With WC, we obtain for tetragonal Mg2SeS [P4/mmm] (remark: doubtful: it includes the strain energy of another functional's geometry) an energy of mixing from MgS and MgSe in the Fm-3m structure of 21.55 meV/atom.